Computed values

* Si(110) surface with all other sites capped by H, those unreacted Si-H bonds that were held in place (8 per cell) around the step AsH3(g) → AsH2* + H* (at two bonded surface atoms (bare Si and bare Si)), cell area 1.3 nm²: finite-field PBEsol (remark: not checked against measurements; the product may have lower forms; each bond is taken as a local mode) total stretching-mode intensity IIR after the reaction step (surface-normal field) 49 km/mol